Simulation summary

Formula; System; Functional; Remark; Result
InGaZnO4 (amorphous, quench rate = 270 K/ps); "O atom (bonded to 2 In and 2 Zn; 3.53 Å from the defect) at an O vacancy holding one H (charge +1; as H on metal; the missing O was bonded to 1 In, 1 Ga and 1 Zn; nearest metals Ga at 1.8 Å, Zn at 1.9 Å, In at 2.2 Å, Zn at 3.2 Å and Ga at 3.2 Å)"; DFT (r2SCAN); "such values missed their lab check; a learned potential made the glass"; "nuclear quadrupole coupling constant C_Q of ¹⁷O 2.19 MHz; asymmetry parameter η of the electric field gradient tensor 0.32"
amorphous oxide with a metal composition of In:Ga:Zn = 1:3:2; "O atom (bonded to 1 In, 1 Ga and 1 Zn; 3.58 Å from the defect) at an O vacancy holding two H (charge +2; as one H on metal and a hydroxyl; the missing O was bonded to 2 In and 1 Ga; nearest metals Ga at 1.9 Å, In at 2.1 Å, In at 2.2 Å, Ga at 3.2 Å and Ga at 3.2 Å)"; LAK on r2SCAN geometries; "such values missed their lab check; a learned potential made the glass"; nuclear quadrupole coupling constant C_Q of ¹⁷O -5.19 MHz